crystal  space group  case  experiment  method  remark  total (electronic + ionic) dielectric constant
Al2SnSe  No. 122  -  -  DFT (PBEsol)  doubtful  17
CsCl2  No. 139  uniaxial [100] strain of -1%  -  DFT (PBEsol)  -  9
TaPO5  P4/nmm  -  -  r2SCAN meta-GGA  -  12
NaIO3  No. 160  -  -  r2SCAN meta-GGA  -  7
PtSeO4  No. 82  -  -  DFT (PBEsol)  doubtful  9
CaMg7SeSTe6  Pm  -  -  DFT (PBEsol)  -  8
ZrO2  No. 12  -  ZrO2 (phase not stated): static permittivity 25  r2SCAN meta-GGA  -  16
SnGe3S8  P-4  -  -  DFT (PBEsol)  -  10